First-principles data

Calculations on Ga substituting for B in Mg3BN3 [P4/mmm] (1 in 8) with MACE-MPA-0 (machine-learned potential) yield a substitution energy of 3.08 eV.

With r²SCAN+D3(BJ)-ATM, we obtain for a neutral Se vacancy in Cd$_2$Mg$_2$S$_3$Se [Cmmm] (32 atoms per supercell, pure elements as reference) a formation energy of 3.13 eV.

With PET-OMAD-S (machine-learned potential), we obtain for a neutral N interstitial in In$_5$MgSe$_8$ [I-4m2] (28 atoms per supercell, pure elements as reference) a formation energy of 2.09 eV.

With DFT (PBEsol), we obtain for Cu$_2$Ir$_3$ [R-3m] a bulk modulus of 287 GPa.

With DFT (r2SCAN), we obtain for I substituting for Se (site 1 of 4) in Zn3Al2Se6 [R3] (1 in 24) a lattice constant a of 6.915 Å, a lattice constant c of 19.50 Å, a mean distance from the doped site to its 4 nearest neighbours of 2.926 Å and a change in volume per atom of 2.178 %.

With r²SCAN+rVV10, we obtain for Co$_5$Pd$_3$(11-20) surface [R3m] (film thickness 5.2 Å) a magnetic moment of 1.35 μB/atom.

Calculations on Cu$_2$LaSbSn(110) surface [P4/nmm] (film thickness 8.8 Å) with DFT (r2SCAN) (remark: doubtful: the cells may differ in a second way, such as a distortion that only some of them made, so their differences needn't come from the stated change) yield a surface energy of 0.87 J/m2.

Calculations on a neutral Au-on-Ag antisite in AgAu$_4$Cu$_2$ [Pbam] (28 atoms per supercell, pure elements as reference) with mBEEF (remark: doubtful: it includes the strain energy of another functional's geometry) yield a formation energy of -0.04 eV.

With PBEsol+U, we obtain for the (001) surface of LaCrS3 [Pnma] (19.4 Å film) a largest spin moment on one atom of 3.289 μB.

Calculations on a neutral Ca vacancy in calcium sulfate (CaSO$_4$) [I4$_1$/a] (24-atom simulation cell) with mTASK yield a theoretical widest gap near the Fermi level of 8.190 eV and a theoretical gap between filled and empty levels of 0.026 eV.

Calculations on the (11-20) surface of WB2 [R-3m] (9.0 Å film) with hybrid DFT (HSE06) (remark: doubtful: it includes the strain energy of another functional's geometry) yield a surface energy of 3.26 J/m2.

With DFT (r2SCAN), we obtain for AlIn$_2$P$_3$ [Cmc2$_1$] a theoretical smallest direct gap of 1.734 eV.

With TM, we obtain for AlCu$_2$Ta(110) surface [P4/mmm] (film thickness 6.1 Å) (remark: doubtful) a density of states within about 0.2 eV of the Fermi level of 0.646 states/eV per atom.

Calculations on an O-on-S substitution in titanium monosulfide (TiS) [P-6m2] (1-in-18 replacement) with r²SCAN+rVV10 yield a density of states within about 0.4 eV of the Fermi level of 0.256 states/eV per atom.

Calculations on B$_4$OsPu(010) surface [Cmmm] (film thickness 9.4 Å) with DFT (r2SCAN) (remark: not the ground state) yield a theoretical band gap of 0.00 eV.

With DFT (PBEsol), we obtain for a (110) film of IrNiCuAl (about 8 Å thick) a density of states within about 0.2 eV of the Fermi level of 0.722 states/eV per atom.

With PET-OMat-S (machine-learned potential), we obtain for AgCu$_2$Ni [I4/mmm] a volume of 13.0 Å³/atom.

Calculations on AlHf$_2$Mn$_8$Nb [P3m1] with DFT (PBEsol) yield a density of states within about 0.4 eV of the Fermi level of 1.221 states/eV per atom, a spin polarisation near the Fermi level of 2.75 % and a largest spin moment on one atom of 0.524 μB.

Calculations on Hf$_3$N$_4$Nb [R-3m] with DFT (r2SCAN) yield a density of states within about 0.2 eV of the Fermi level of 0.323 states/eV per atom.

With DFT (r2SCAN), we obtain for AsHgSb(11-20) surface [P3m1] (film thickness 9.9 Å) an ionization potential of 4.58 eV.

With DFT (LDA), we obtain for AlAs$_4$Ga$_2$In [P-42m] (remark: doubtful: it includes the strain energy of another functional's geometry) an energy of mixing from AlGa3As4 and AlIn3As4 in the P-43m structure of 12.12 meV/atom.

Calculations on the (001) surface of HfPdAu2 [Pmmn] (20.0 Å film) with MS0 yield a density of states within about 0.2 eV of the Fermi level of 0.466 states/eV per atom.

Calculations on a Mn-on-Re substitution in a sheet of F$_2$ORe (1-in-8 replacement) with DFT (r2SCAN) (remark: doubtful) yield an ionization potential of 7.20 eV.

With DFT (PBEsol), we obtain for the (110) surface of TiMnRhGe [F-43m] (10.5 Å film) a magnetic moment of 0.24 μB/atom.

Calculations on a Pb-on-Y substitution in 3R delafossite CuO$_2$Y (1-in-7 replacement) with SCAN yield a net spin moment of the cell of 1 μB and a largest spin moment on one atom of 0.124 μB.

Calculations on the (010) facet of potassium fluorozirconate (K$_2$ZrF$_6$) [C2/c] (film thickness 11.4 Å) with HISS yield a theoretical smallest direct gap of 8.966 eV.

With rev-vdW-DF2, we obtain for an Au-on-Pd substitution (12-fold site) in CuP$_2$Pd$_7$ [Fmmm] (1-in-21 replacement) (remark: doubtful: it includes the strain energy of another functional's geometry) a substitution energy of 0.00 eV.

With DFT (r2SCAN), we obtain for AsGaMg(100) surface [C2] (film thickness 7.4 Å) a surface energy of 0.54 J/m2.

With DFT (r2SCAN), we obtain for a Mn-on-Ag substitution in Ag$_2$MgSe$_4$Sn [I-42m] (1-in-10 replacement) a lattice constant a of 5.965 Å, a lattice constant c of 12.35 Å, a mean distance from the doped site to its 4 nearest neighbours of 2.542 Å and a change in volume per atom of 0.183 %.

Calculations on Ca$_3$Cl$_6$Hg$_3$O$_6$Pb$_2$Sn [Cm] with HLE16 yield a theoretical band gap of 2.85 eV.

With DFT (r2SCAN), we obtain for a film with its surfaces parallel to the (110) planes of Al$_2$CrMn (with a thickness of about 10 Å) a density of states within about 0.2 eV of the Fermi level of 0.629 states/eV per atom.

Calculations on a neutral Sc vacancy in rock-salt scandium phosphide (in the phosphorus-rich limit, using a cell of 32 atoms) with optB88-vdW (remark: doubtful: it includes the strain energy of another functional's geometry) yield a formation energy of 2.97 eV.